{"compound": "gaseous CoOI2", "system": "name: diiodooxocobalt", "method": "ωB97M-V//ωB97X-D3(BJ)", "remark": "not checked against measurements; the double hybrid and the other functionals disagree; a ground state's spin is unsure", "first vertical ionization energy [eV]": 9.10}
{"compound": "an isolated pair of neutral Al and Cl atoms", "system": "lowest electronic state found, classical scattering by the repulsive part of the potential, by centre-of-mass energy", "method": "scalar-relativistic LDA", "remark": "not checked against measurements", "cross section for momentum transfer at an energy of 100 eV [Å²]": 2.99, "cross section for momentum transfer at an energy of 300 eV [Å²]": 1.56, "cross section for momentum transfer at an energy of 1000 eV [Å²]": 0.713, "cross section for momentum transfer at an energy of 3000 eV [Å²]": 0.291}
{"compound": "a-Ga-Zn-O (cation ratio Ga:Zn = 2:1)", "system": "Zn atom (neighbours O at 1.98, 1.98, 2.06 and 2.15 Å; nearest metal Ga at 2.82 Å; 2.01 Å from the defect) at an O vacancy (charge +1; the missing O was bonded to 2 Ga and 1 Zn; nearest metals Ga at 1.6 Å, Zn at 2.0 Å, Ga at 2.5 Å, Zn at 2.9 Å and Ga at 3.1 Å)", "method": "r²SCAN", "remark": "a learned potential made the glass; this form is never the stable one in HSE06", "atomic s spin population ρ_s in the PAW sphere [electrons]": 0.009, "p-electron spin moment of the atom within its PAW sphere [electrons]": 0.008, "on-site d spin population (PAW sphere) [electrons]": 0.012}
{"compound": "substitutional Ge impurity at a lattice site 2.1 Å beneath the (0001) surface of Ru", "method": "BEEF-vdW on rescaled rev-vdW-DF2 geometries", "remark": "the same calculation in rev-vdW-DF2 missed its lab check on pure metals", "substitution energy of Ge for Ru relative to bulk Ge and bulk Ru [eV]": 0.09, "seg. energy (ref. like site at depth 4.2 Å, negative favors this site) [eV]": -0.15}
{"compound": "β-Si3N4", "space_group": "P63/m", "system": "B on Si's site next to O on N's site, in its lowest form at each charge", "method": "HSE06", "remark": "the pair may not be bound; not checked against measurements", "Ω_rel for q = -2 with E_F at the valence-band maximum [Å³]": -4.9, "relaxation volume (charge state -2, electron reservoir at the CBM) [Å³]": -9.3, "strain derivative of the defect formation energy, dE_f/dε, for biaxial tension in the (001) plane, q = -2, E_F at the VBM [meV/%]": 301, "minimum ∂E_form/∂ε over orientations, uniaxial tension along [100] with lateral relaxation, charge state -2, Fermi level at E_v [meV/%]": 68, "max ∂E_form/∂ε for [100] uniaxial stress, tension positive, maximum taken over orientations, charge state q = -2, ε_F = VBM [meV/%]": 115}
{"compound": "the reaction SiI* → I* + Si* on Si-terminated hexagonal MoSi2(10-11)", "method": "RPBE//rev-vdW-DF2", "remark": "the barrier may be too low, as DFT didn't follow the whole path", "energy barrier for the surface reaction from the adsorbed initial state [eV]": 0.47}
{"compound": "a-InGaZnO₄ cooled at a rate of 3 × 10¹² K/s", "system": "Ga atom (bonded to 4 O; 3.42 Å from the defect) at an O vacancy holding one H (charge +1; as H on metal; the missing O was bonded to 2 In, 1 Ga and 1 Zn; nearest metals In at 2.1 Å, Zn at 2.2 Å, Ga at 2.2 Å, In at 2.8 Å and Ga at 3.3 Å)", "method": "r²SCAN", "remark": "not checked against measurements; a learned potential made the glass; includes a lasting rearrangement of the glass; without the cell's charged background, about 0.2 eV higher per unit of positive charge; with the core hole its sign may differ", "initial-state Ga 1s core-level binding energy shift relative to the Ga average in the defect-free film [eV]": 0.13, "initial-state gallium 1s core-electron binding energy minus that of the same atom without the defect [eV]": 0.03}
{"compound": "Al(N(CH₃)₂)2(acac)(ads) on IrAl(110) (Al/Ir termination)", "system": "acac: acetylacetonate", "method": "r2SCAN+rVV10//rev-vdW-DF2", "remark": "the same calculation in rev-vdW-DF2 missed its lab check", "surface binding energy of the adsorbate, E_b (negative if bound) [eV]": -3.13, "formation energy with Al(s), CH₄(g), H₂O(g), NH₃(g) and H₂(g) as reference species [eV]": 4.77}
{"compound": "gaseous BMe2(OH2)", "system": "name: aquadimethylboron", "method": "ωB97X-D3(BJ)", "energy of zero-point vibrations [eV]": 2.765}
{"compound": "W3Ir surface alloy on W(110), confined to the top layer", "method": "PBEsol", "remark": "the added element's arrangement is assumed", "WF [eV]": 4.9}
{"compound": "amorphous indium gallium zinc oxide with an atomic ratio of In:Ga:Zn = 2:1:3", "system": "O atom (bonded to 2 In and 1 Zn; to 2 In and 2 Zn without the defect; 2.38 Å from the defect) at an O vacancy holding one H (charge +1; as H on metal; the missing O was bonded to 1 In, 2 Ga and 1 Zn; nearest metals Ga at 1.8 Å, Zn at 2.0 Å, Ga at 2.3 Å, In at 2.6 Å and In at 3.3 Å)", "method": "r²SCAN", "remark": "such values missed their lab check; a learned potential made the glass", "nuclear quadrupole coupling constant C_Q of ¹⁷O [MHz]": 3.51, "η (EFG)": 0.08}
{"compound": "CH₃O overlayer on Rh(111)", "system": "cell cross-section 1.01 nm^2", "method": "rev-vdW-DF2", "work function Φ at 1.0 nm⁻² [eV]": 4.82, "Bader net charge per adsorbed species (mean) at 1.0/nm² [e]": -0.40, "work function Φ at 3.0 nm⁻² [eV]": 3.93, "Bader net charge per adsorbed species (mean) at 3.0/nm² [e]": -0.44, "work function Φ at 4.0 nm⁻² [eV]": 3.59, "Bader net charge per adsorbed species (mean) at 4.0/nm² [e]": -0.45}
{"compound": "gas-phase dissociative electron attachment e⁻ + TeCl(OiPr) → Te(OiPr)⁻ + Cl", "method": "CCSD(T)//ωB97X-D3(BJ)", "remark": "not checked against measurements", "thermochemical threshold at 0 K [eV]": 0.82}
{"compound": "cubic C", "space_group": "Fd-3m", "system": "substitutional hydrogen impurity, defect charge -1, 2S = 2, H in a relaxed off-centre position, phonon-carrier scattering not included", "method": "HSE06 (partly with r2SCAN force constants) + T-matrix and Boltzmann transport", "remark": "the same calculation in r2SCAN missed its lab check on dopants that give free carriers; leaves out scattering by the defect's spin or reorientation; from a small supercell, whose images affect the defect strongly", "threshold defect concentration (10% decrease in lattice thermal conductivity κ_lat, 300 K) [cm^-3]": 2.6e+18, "threshold defect concentration (50% decrease in lattice thermal conductivity κ_lat, 300 K) [cm^-3]": 3.7e+19}
{"compound": "zircon-type ZrSiO₄", "system": "zirconium vacancy defect, charge -3, spin 1/2, about Cs symmetry, nucleus: Si with 4 O at 1.58 to 1.66 Å, 3.24 Å from the atom with the most spin", "method": "DD-PBE0 on HSE06 geometries", "remark": "this charge is never the stable one; the state is in doubt; the isotropic part lacks core polarization", "²⁹Si isotropic hyperfine coupling constant [MHz]": 0.58, "²⁹Si anisotropic HFCC A_aniso (A∥ = A_iso + 2A_aniso) [MHz]": -0.36}
{"compound": "Co", "space_group": "P63/mmc", "system": "(1 1 -2 10) surface, unreconstructed, vicinal to (0001)", "method": "r2SCAN+rVV10 on rescaled PBEsol geometries", "remark": "not checked against measurements", "WF [eV]": 4.6}
{"compound": "gas-phase dissociation BF3(thf)⁺ (in loosely held pieces) → BF2(thf)⁺ + F", "system": "thf: tetrahydrofuran", "method": "ωB97M-V//ωB97X-D3(BJ)", "remark": "not checked against measurements", "dissociation energy (T = 0 K) [eV]": 2.18}
{"compound": "the gas-phase reaction BH3 → BH + H2", "method": "transition-state theory on PBE0-D3(BJ)//ωB97M-V", "remark": "not checked against measurements; the saddle lies below the separated products", "log10 of the high-pressure-limit unimolecular rate constant k∞ in s⁻¹ at 200 °C": -25.5, "log10 of the high-pressure-limit unimolecular rate constant k∞ in s⁻¹ at 300 °C": -18.5, "log10 of the high-pressure-limit unimolecular rate constant k∞ in s⁻¹ at 400 °C": -13.5}
{"compound": "adsorbate-free buckled-dimer Si(100)-p(2×2) surface", "system": "one impact of a neutral 12 eV He atom, normal incidence, impact parameters 1.79 Å to top-layer Si and 0.84 Å to Si at depth 1.4 Å, slab at 0 K, depth measured from the topmost host atom, positive inward", "method": "r2SCAN molecular dynamics", "remark": "one trajectory, not a mean", "slab kinetic energy at 0.5 fs [eV]": 0.00, "slab kinetic energy at 3.3 fs [eV]": 0.00, "slab kinetic energy at 6 fs [eV]": 0.00, "slab kinetic energy at 8.9 fs [eV]": 0.02, "slab kinetic energy at 11.9 fs [eV]": 0.07, "slab kinetic energy at 15.2 fs [eV]": 0.23}
{"compound": "m-HfO₂", "system": "tungsten on the hafnium site, charge +1, spin 1/2, about C1 symmetry, nucleus: Hf with 7 O at 2.03 to 2.23 Å, 3.92 Å from the atom with the most spin", "method": "PBEsol on HSE06 geometries", "spin density integrated over the atom's Voronoi cell [electrons]": 0.008}
{"compound": "B4C", "space_group": "Cm", "system": "interstitial Fe", "method": "r²SCAN", "remark": "this charge state isn't settled", "nearest-neighbor Fe-B distance (charge state +2) [Å]": 2.02}
{"compound": "gas-phase dissociative ionization e⁻ + Ta(NMe2)4 → Ta(NMe2)3 + NMe2⁺ + 2 e⁻", "method": "r2SCAN-D4//ωB97X-D3(BJ)", "remark": "not checked against measurements; a ground state's spin is unsure; the ion is taken intact, though it has a lower isomer", "thermochemical threshold at 0 K [eV]": 12.06}
{"compound": "substitution step from [MoO₂(OH)₂(H₂O)] + H₂O₂ to [MoO₂(O₂)(H₂O)₂] + H₂O in water", "system": "ligand, in any protonation state: peroxide", "method": "PBE0-D3(BJ)/SMD//B3LYP-D4 with 12 explicit outer waters", "remark": "not checked against measurements, and ωB97M-V/SMD's mean absolute error on binding constants is 1.8 log units", "decimal logarithm of the equilibrium constant K at 25 °C": 6.4}
{"compound": "gaseous WF5(SH)⁻", "system": "doublet, anion of: pentafluoro(sulfanyl)tungsten", "method": "ωB97X-D3(BJ)", "energy of zero-point vibrations [eV]": 0.548, "lowest harmonic vibrational wavenumber [cm-1]": 112, "highest harmonic vibrational frequency [cm-1]": 2729}
{"compound": "SiO₂/4H-SiC(1-100) interface", "system": "C dangling bond (backed by three Si) (charge -1; 0.2 Å into the 4H-SiC from the interface; nearest its centre are C at 0.0 Å, Si at 1.8 Å and Si at 1.8 Å) in a stack", "method": "PBEsol on HSE06 geometries", "remark": "atoms' shifts narrowly missed their lab check; one small model of the interface", "defect-induced C 1s core-level binding energy shift (initial-state approximation, mean of 2 atoms at 3.1 Å from the defect centre, lower-valued of 2 groups there) [eV]": -0.62, "defect-induced initial-state C 1s binding-energy shift averaged over 3 atoms 3.1 Å from the defect center (higher-valued of 2 site types at that distance) [eV]": -0.56, "defect-induced initial-state C 1s core-level shift for one atom 3.2 Å from the defect center [eV]": -0.58, "mean initial-state Si 2p core-level shift (CLS) in binding energy due to the defect for 3 atoms at 3.5 Å from its centre [eV]": -0.49, "defect-induced initial-state Si 2p core-level shift for one atom 3.6 Å from the defect center [eV]": -0.49}
{"compound": "Pd3Pb2As", "space_group": "Cmc21", "system": "r2SCAN structure, axes c < b < a", "method": "PBEsol + Boltzmann transport with a constant mean free path", "remark": "the same calculation in r2SCAN missed its lab check", "initial slope dρ_H/dB of the ordinary Hall resistivity for B ∥ a at 295 K (negative if electron-like) [×10⁻¹⁰ m³/C]": -4.68, "ordinary Hall coefficient for B ∥ b and ω_cτ ≪ 1 at 295 K (R_H < 0 for electrons) [×10⁻¹⁰ m³/C]": -3.42, "low-field ordinary R_H (295 K, H ∥ c) [×10⁻¹⁰ m³/C]": -2.48, "295 K ordinary Hall coeff. (low field, avg. over directions, − for electrons, + for holes) [×10⁻¹⁰ m³/C]": -3.53}
{"compound": "the aqueous cleavage of the Si-Si bond of SiH2(OH)-SiH3 (a cluster model of silicon) by HF2⁻", "system": "3 further explicit waters, etchant at 1 mol/L, associative path", "method": "LC-ωPBE-D3(BJ)/SMD//B3LYP-D4", "remark": "this method missed its lab check", "relative Gibbs energy of the post-reaction complex (25 °C, separated reactants as zero) [kJ/mol]": -91.9}
{"compound": "gaseous W(O)Me2", "system": "name: dimethyloxotungsten", "method": "B2GP-PLYP-D3(BJ)//ωB97X-D3(BJ)", "remark": "not checked against measurements; a ground state's spin is unsure", "first vertical ionization energy [eV]": 8.25, "adiabatic ionization potential [eV]": 7.18, "electron affinity (vertical) [eV]": 1.08, "adiabatic electron affinity [eV]": 1.15}
{"compound": "amorphous indium gallium zinc oxide with an atomic ratio of In:Ga:Zn = 10:1:1", "system": "O atom (bonded to 2 In and 1 Zn; to 3 In and 1 Zn without the defect; 2.68 Å from the defect) at interstitial H (charge -1; as a hydroxyl; nearest metals Zn at 2.5 Å, In at 2.6 Å, In at 2.6 Å, In at 3.0 Å and In at 3.3 Å)", "method": "r²SCAN", "remark": "such values missed their lab check; a learned potential made the glass; it may ionize in a larger cell; metals trap two of the electrons, and in HSE06 such forms are almost never as stable as charge +1", "nuclear quadrupole coupling constant C_Q of ¹⁷O [MHz]": 3.02, "η (EFG)": 0.57}
{"compound": "cubic AlNi", "space_group": "Pm-3m", "system": "Mo substituting for Ni at the (112) antiphase boundary, 1/2[11-1] translation across the fault plane", "method": "PBEsol on r2SCAN geometries", "remark": "not checked against measurements", "E_seg at the site nearest the fault plane, negative for binding [eV]": -0.501}
{"compound": "quartz (SiO₂)", "space_group": "P3₂21", "system": "silicon vacancy defect, charge -4, atom: Si with 5 O at 1.66 to 1.85 Å and 1 Si at 2.50 Å, 1.8 Å from the defect", "method": "HSE06 ΔSCF on r2SCAN geometries", "remark": "such values missed their lab check; an unsure alignment; the frozen core may make Si's shifts 10 to 20% too large", "ΔBE(Si 2p) vs. defect-free bulk [eV]": -2.70}
{"compound": "Lu-doped wurtzite GaN with Lu on 8.33% of cation sites", "system": "(0001) film, 0% biaxial strain, one Ga₄₄Lu₄N₄₈ SQS, lowest-barrier unconstrained switching path found, 48 f.u.", "method": "HSE06 on r2SCAN+rVV10 geometries", "remark": "not checked against measurements", "ferroelectric switching barrier [meV per formula unit]": 98.3}